First-principles data

ilmenite-type magnesium metastannate [R-3, #148], (0001) face, t_film = 14.1 Å
functional: DFT-PBEsol
E_vac − E_VBM: 6.15 eV

Zn2Al5 intermetallic [C2/m, #12], Hg substituting for Zn (HgZn), 1 in every 10 substituted
functional: PET-OMat-S (machine-learned potential)
substitution energy: 0.47 eV

TaSnSe4 [P2/m], sheet, 2 layers
functional: vdW-DF-C09
E_vac − E_F: 5.51 eV

MoMn [Cmmm], (010) surface, 10.6 Å film
functional: DFT-PBE
remark: doubtful: it includes the strain energy of another functional's geometry
surface energy per unit area: 2.72 J/m^2